First-principles data

r²SCAN run on Mn4AuS8 (F-43m, cubic) finished: wavelength (dip in reflectance) = 540 nm, reflectance (dip in reflectance) = 36 %
r²SCAN run on NdRh2B2C (I4/mmm, tetragonal) finished: wavelength (dip in reflectance) = 620 nm, reflectance (dip in reflectance) = 48 %
r²SCAN run on LaPd2BiAs (P4/nmm, tetragonal) finished: wavelength (dip in reflectance) = 700 nm, reflectance (dip in reflectance) = 44 %
r²SCAN run on MgHf2Rh2 (P4/mbm, tetragonal) finished: wavelength (dip in reflectance) = 610 nm, reflectance (dip in reflectance) = 42 %
r²SCAN run on ScZrZn2Ga2 (P-3m1, trigonal) finished: wavelength (dip in reflectance) = 430 nm, reflectance (dip in reflectance) = 42 %
r²SCAN run on Ho2CdGe2 (P4/mbm, tetragonal) finished: wavelength (dip in reflectance) = 690 nm, reflectance (dip in reflectance) = 44 %
r²SCAN run on Hf4C2Se (R-3m, rhombohedral) finished: wavelength (dip in reflectance) = 400 nm, reflectance (dip in reflectance) = 31 %
r²SCAN run on FePtAl2 (P4/mmm, tetragonal) finished: wavelength (dip in reflectance) = 660 nm, reflectance (dip in reflectance) = 44 %
r²SCAN run on Ba2Pd4Ge3Bi (P-4m2, tetragonal) finished: wavelength (dip in reflectance) = 450 nm, reflectance (dip in reflectance) = 32 %
r²SCAN+rVV10 run on sudovikovite (platinum diselenide) finished: wavelength (dip in reflectance) = 580 nm, reflectance (dip in reflectance) = 47 %
r²SCAN run on Mg5Au2 (Ibam, orthorhombic) finished: wavelength (dip in reflectance) = 700 nm, reflectance (dip in reflectance) = 72 %
r²SCAN run on NbCoRuZn (F-43m, cubic) finished: wavelength (dip in reflectance) = 520 nm, reflectance (dip in reflectance) = 52 %